Calculated properties

Compound  System  Functional  Energy of the highest occupied state referenced to the atom-side vacuum level [eV]  E_LUMO vs. vacuum level on the side with the atom [eV]
one Cs atom on a freestanding ML h-BN membrane with a double-vacancy (DV) defect  adatom at its adsorption site, supercell with 70 sheet atoms  r²SCAN+rVV10  -4.44  -2.60